Calculated properties

At the r²SCAN ΔSCF on r²SCAN+rVV10 geometries level, a Ga atom (in C2H6Ga; bonded to 2 C, and to 2 O of the surface) of reacted GaMe3 (split into C2H6Ga (on O) and CH3 (on Ga)) on amorphous InGaZnO<sub>4</sub> surface at a coverage of 6.9 OH per nm² (θ = 0.86 nm⁻²) (remark: its lab check passed, but had no case like this; one small patch, and a learned potential made the glass; the surface is metastable, as it has a lower form; its calibration, in a metal, may not carry over; other products may be lower) shows a Ga 2p3/2 core-electron binding energy (CEBE) from the adsorbate-free substrate's vacuum level on a scale anchored to one measured line of 1121.77 eV.